Compound	Space group	Functional	Compression modulus [GPa]
ordered Hf₁.₅Zr₀.₅SiTe	P3m1	PBEsol	112
MgZrTe₂	P6₃/mmc	r²SCAN	69